First-principles data

CdAg2TiS4 in I-4
functional: MACE-MPA-0 (machine-learned potential)
bulk modulus: 46 GPa

Ga2Al5As2Sb5 in R3m
functional: r2SCAN
mean electron mass: 0.12 m_e

Hg3STe2 in Cmc21
functional: HISS
computed band gap: 0.41 eV

RbBaP in F-43m
functional: MGGAC
mean electron mass: 1.07 m_e

MgAgScTe3 in Cm
functional: PET-OMat-S (machine-learned potential)
lowest optical phonon at the zone centre (negative if imaginary): 23.47 cm⁻¹

MgCdSi2Sb2P2 in C2
functional: r2SCAN
mean electron mass: 0.22 m_e

K2Ca2SbAs in P4mm
functional: r2SCAN
mean electron mass: 0.28 m_e

MoVSe4 in P-6m2
functional: SCAN
largest spin moment on one atom: 1.138 μB